Computed values

## BH$_2$OC(CF$_3$)(CHC(CF$_3$)(O)) adsorbed on the Rh(111) surface
r2SCAN+rVV10//rev-vdW-DF2 results
remark: the same calculation in rev-vdW-DF2 missed its lab check; a bond is so stretched that an adsorbate may be little more than its pieces; some starts fell apart, so it may be short-lived; the slab's lower magnetic state isn't used
adsorption energy (negative values indicate binding): -3.14 eV
ΔE$_f$ (references: BH$_3$(g), H$_2$O(g), CH$_4$(g), HF(g), H$_2$(g)): 5.85 eV

## TaCl$_5$ on hydroxylated monoclinic HfO$_2$(-111) with 2.3 terminal and 2.3 bridging OH per nm², coverage 0.76 × 10¹⁴ cm⁻², molecular state
ωB97M-V//r2SCAN+rVV10 results
remark: not checked against measurements; a bond of the surface opens
E$_{ads}$ (negative for stable adsorption): -3.19 eV

## PhEt adsorbed on hydroxylated α-Al2O3(0001), with 15.3 bridging OH per nm², coverage 0.73 × 10¹⁴ cm⁻², molecular state
RPBE-D3//r2SCAN+rVV10 results
remark: not checked against measurements
E$_{ads}$ (negative for stable adsorption): -0.73 eV

## CoCp2 adsorbed on bare Si(100), with buckled dimers (p(2×2)), coverage 0.85 per nm², intact
rev-vdW-DF2//r2SCAN+rVV10 results
remark: the same calculation in r2SCAN+rVV10 missed its lab check; partly dissociated, with a bond stretched by over 18%
E$_{ads}$ (negative for stable adsorption): -2.24 eV

## atomic Cl adsorbed on α-quartz SiO2(0001) with 9.7 geminal silanols per nm², 0.70/nm² coverage
RPBE-D3//r2SCAN+rVV10 results
remark: the same calculation in r2SCAN+rVV10 missed its lab check
E$_{ads}$ (negative for stable adsorption): -0.34 eV
E$_{ad}$ referenced to 0.5 Cl$_2$: 0.96 eV

## RuO4 adsorbed on Ru(0001) precovered with 5.9 NH per nm², 1.02 nm² cell
optB88-vdW//rev-vdW-DF2 results
remark: the same calculation in rev-vdW-DF2 missed its lab check on clean surfaces; an adsorbed state may be short-lived
adsorption energy (negative values indicate binding): -4.03 eV

## BHBr$_2$ on Mo(111)
optB88-vdW//rev-vdW-DF2 results
remark: the same calculation in rev-vdW-DF2 missed its lab check
adsorption energy (negative values indicate binding): -2.90 eV
energy of formation from HBr(g), BH$_3$(g) and H$_2$(g): -4.46 eV

## NH$_2$ adsorbed on fluorinated anatase TiO$_2$(101), with 5.2 terminal F and 5.2 bridging F per nm², coverage 0.86 × 10¹⁴ cm⁻², molecular state
rev-vdW-DF2//r2SCAN+rVV10 results
remark: not checked against measurements
E$_{ads}$ (negative for stable adsorption): -0.46 eV

## trimethyl(pyrrolidino)silane adsorbed on amorphous Si3N4 with 4.3 NH2 and 4.3 NH per nm², coverage 0.86 × 10¹⁴ cm⁻², molecular state
r2SCAN+rVV10 results
remark: not checked against measurements; one small patch, and a learned potential made the glass; the surface is metastable, as it has a lower form
E$_{ads}$ (negative for stable adsorption): -0.84 eV

## CF$_2$ on fluorinated monoclinic ZrO$_2$(-111) with 18.0 F/nm², coverage 0.75 × 10¹⁴ cm⁻², molecular state
r2SCAN+rVV10 results
remark: not checked against measurements; the surface is metastable, as it has a lower form
E$_{ads}$ (negative for stable adsorption): -0.98 eV